First-principles data

| Crystal | Symmetry | Theory | Formation enthalpy [eV atom⁻¹] |
|---|---|---|---|
| LiPt | P213 | PBE | -0.38 |
| Eu(OH)Cl | R3m | r2SCAN+rVV10 | -2.33 |
| Th2Zn17-type Y2Co17 | - | PBE | -0.10 |
| CsGaSnTe4 | I-4 | r2SCAN+rVV10 | -0.50 |
| Ac2AgO4 | I4/mmm | r2SCAN | -2.71 |
| BaAu7As | Pmmn | r2SCAN | -0.32 |
| GdFeIr | Imma | PBE | -0.52 |
| Lu4HfTl3 | I4/mcm | r2SCAN | -0.30 |